Computed values

Within HSE06, an O vacancy with added H near the Al2O3/GaN(0001) interface (interface 1 between GaN (Ga face, (0001)) and amorphous Al2O3, 1.1 Å into the Al2O3) (remark: one site in one model; includes a wider rearrangement of the stack; not checked against measurements) is found to have a binding energy of H relative to an interstitial H 5.1 Å into the amorphous Al2O3, E_F at the conduction-band minimum of GaN (positive = bound) of 0.71 eV.